DFT results

## Pd1 Rb2 Rh2 S4 (Fmmm, No. 69)
HSE06 results
theoretical minimum direct energy gap: 1.27 eV

## Bi2 Hf1 Mg1 Ni2 (I4̄2d, No. 122)
r²SCAN results
electron effective mass m_n* (density of states): 1.9 mₑ
electron effective density of states (Nc) at 300 K: 6.3e+19 cm^-3
energy offset of the second conduction band from the first: 0.00 eV
hole effective mass m_h*: 0.22 mₑ
hole DOS mass m_dh: 0.22 mₑ
N_V (300 K): 2.5e+18 cm^-3

## Au2 Co1 La8 (C2/m, No. 12)
r²SCAN results
distance between the nearest lanthanum and cobalt atoms: 2.68 angstrom
distance between the nearest lanthanum and gold atoms: 3.06 angstrom

## InGaVF6 (P312)
HSE06 results
theoretical minimum direct energy gap: 3.22 eV

## Ga1 Hf2 Pd2 Sb1 (I4̄2d, No. 122)
r²SCAN results
ΔE_hull: 0.0 meV per atom
cohesive energy E_c: 5.15 eV atom⁻¹
density ρ: 10.47 g/cm³
SOC-corrected formation energy: -0.765 eV atom⁻¹

## Ag3 Ba1 Ca2 (P4/mmm, No. 123)
r²SCAN results
abs. cross section per particle volume (small sphere in water, 400–700 nm): 28 μm²/μm³
abs. cross section per particle volume (small sphere in water, 700–1350 nm): 11 μm²/μm³

## La4Ag2Au3 (C2/m)
r²SCAN results
lanthanum 5d occupation number per atom: 2.3
DOS-weighted average of E − E_F over occupied La 5d states: -2.04 eV
lanthanum 4f occupation number per atom: 0.2
DOS-weighted average of E − E_F over occupied La 4f states: -1.97 eV
silver 4d occupation number per atom: 9.8
DOS-weighted average of E − E_F over occupied Ag 4d states: -4.99 eV

## CmSeCl (Pnma, No. 62)
r²SCAN shifted to the HSE06 gap results
theoretical E_onset − E_g: 0.51 eV
direct absorption edge (α = 10 μm⁻¹): 2.97 eV
direct contribution to the absorption coefficient at 589 nm: 0.00 per μm
ideal solar cell efficiency η (thickness L = 0.5 μm, direct absorption): 7.3 %